Computed values

| Formula | Symmetry | Functional | Density [g/cm³] | Energy above competing phases [meV/atom] | Cohesive energy [eV/atom] |
|---|---|---|---|---|---|
| tetragonal Zn5SeS4 | I-4, no. 82 | r2SCAN+rVV10 | 4.45 | 4 | 3.28 |